Calculated properties

| Crystal | Symmetry | Case | Method | Remark | Result |
|---|---|---|---|---|---|
| amorphous ZrSiO$_4$ network | - | one Ne atom, lowest-energy site in one cell, centered 2.82 Å from the nearest atom of the pristine glass, shortest contact Ne–O 2.83 Å | r2SCAN on r2SCAN+rVV10 geometries | not checked against measurements; a learned potential made the glass | gas insertion energy E$_{ins}$ (w.r.t. the free gas, negative for binding) -0.04 eV |
| hexagonal tantalum disilicide | P6$_2$22 | Ga atom occupying a Ta lattice site, chemical potentials bounded by the elemental phases or spontaneous vacancy formation, competing compounds not considered | PBEsol on r2SCAN geometries | not checked against measurements | defect formation energy of dissolved Ga, Ta-rich chemical potentials, bulk Ga reference 4.08 eV; defect formation energy of dissolved Ga, Si-rich chemical potentials, bulk Ga reference 2.33 eV |
| tetragonal tungsten silicide | I4/mmm | Ir atom occupying a Si lattice site | r2SCAN | not checked against measurements; may not be converged with the cell's size | heat of solution of iridium (references: bulk Ir and bulk Si) 2.75 eV |
| cubic ruthenium monoaluminide | Pm$\bar{3}$m | Cd atom occupying a Ru lattice site | PBEsol on r2SCAN geometries | not checked against measurements | heat of solution of cadmium (references: bulk Cd and bulk Ru) 0.97 eV |